First-principles data

1. a free-standing (110) film of 2 cation layers cut from tetragonal (P42/nmc) HfO2, indexed on a 3.6 × 3.6 × 5.2 Å cell, bare, held to its symmetry: PBEsol on r²SCAN+rVV10 geometries (remark: not checked against measurements) energy of the uncleaved crystal above the bulk monoclinic phase (space group P21/c) 134.8 meV per cation
2. a free-standing (001) film of 5 cation layers cut from polar orthorhombic (Pca21) ZrO2, polar axis c, bare, faces named by its polarization as cut: HSE06 on r²SCAN+rVV10 geometries (remark: not checked against measurements) energy of the uncleaved crystal above the bulk monoclinic phase (space group P21/c) 62.7 meV per cation